| Compound | Space group | System | Theory | Remark | Static dielectric constant κ | measured |
|---|---|---|---|---|---|---|
| cubic BaO3Zr | No. 221 | under uniaxial strain of +2% in the [001] direction, other dimensions fixed | r2SCAN meta-GGA | - | 80 | unstrained BaO3Zr (Pm-3m): static permittivity = 40 (ceramic, at 7 GHz) |
| Cd2PbZnSe4 | I-42m | - | DFT (PBEsol) | - | 12 | - |
| rhombohedral La6MoO12 | No. 148 | at 6 gigapascals | DFT (PBEsol) | - | 23 | - |
| monoclinic BrMgPSe2 | No. 12 | - | DFT (PBEsol) | doubtful | 32 | - |
| monoclinic O9Si4Sn | No. 5 | - | r2SCAN meta-GGA | - | 14 | - |
| tetragonal Be2CuGaTe4 | No. 121 | - | DFT-LDA | - | 11 | - |
| Ba2ZrTiO6 | Fm-3m | -1.5% uniaxial strain along [111] | r2SCAN meta-GGA | - | 104 | - |
| rhombohedral F6PdSr | No. 166 | - | DFT (PBEsol) | - | 12 | - |
| tetragonal Cl4Rb2Zn | No. 139 | - | DFT (PBEsol) | - | 12 | - |
| tetragonal AgGaMg2Te4 | No. 121 | - | DFT (PBEsol) | doubtful | 10 | - |
| chalcopyrite-type CuN2P | - | ε_biax = -2.4% in the (110) plane, all other strains zero | r2SCAN+D3(BJ) | - | 10 | - |
| rhombohedral Al4BaO9Sr2 | No. 166 | - | DFT (PBEsol) | - | 16 | - |
| tetragonal Na2O4Te | No. 121 | - | DFT (PBEsol) | - | 4 | - |
| rhombohedral Cl6In2LaNa | No. 146 | - | DFT (PBEsol) | - | 14 | - |
| trigonal Br3Fr2K | No. 164 | - | r2SCAN meta-GGA | - | 5 | - |
| monoclinic Ba3O6W | No. 12 | - | DFT (PBEsol) | - | 31 | - |
| monoclinic BaPb4S6Sn | No. 12 | - | DFT (PBEsol) | doubtful | 153 | - |
| MgV2S6 | C2/m | +3% biaxial strain in the (001) plane | DFT (PBEsol) | doubtful | 21 | - |
| orthorhombic GeO8Si2Ti | No. 71 | (001)-plane biaxial strain: -0.8% | r2SCAN+D3(BJ) | - | 19 | - |
| tetragonal CdLi2S4Sn | No. 121 | (001)-plane biaxial strain: +3% | r2SCAN meta-GGA | - | 8 | - |
| trigonal MgS3Se3Zn5 | No. 156 | ε_biax = +2.4% in the (0001) plane, all other strains zero | DFT (PBEsol) | - | 10 | - |
| triclinic BO3Sr | No. 1 | lattice fixed to that of BaBO3 | DFT (PBEsol) | - | 10 | - |
| Cu2B2SSe3 | C2 | - | r2SCAN meta-GGA | - | 10 | - |
| orthorhombic Br2Cl3Cs2IS | No. 42 | - | r2SCAN meta-GGA | - | 9 | - |
| Mo3WO12 | Cm | +1.2% biaxial strain in the (001) plane | DFT (PBEsol) | - | 16 | - |
| tetragonal AgI4Li2Na | No. 121 | - | r2SCAN meta-GGA | - | 5 | - |
| monoclinic Cs2F4KRb | No. 10 | - | r2SCAN+D3(BJ) | - | 7 | - |
| rhombohedral CdMgS5Zn3 | No. 160 | (0001)-plane biaxial strain: -1% | DFT (PBEsol) | - | 9 | - |
| tetragonal H2SeSr2 | No. 139 | lattice fixed to that of Sr2TeH2 | r2SCAN meta-GGA | - | 23 | - |
| hexagonal FTeY | No. 186 | - | r2SCAN meta-GGA | - | 14 | - |
| monoclinic CaMg3Se4 | No. 8 | -1.2% strain applied along the [010] axis | DFT (PBEsol) | - | 7 | - |
| HfZr3O8 | C222 | - | DFT (PBEsol) | - | 15 | - |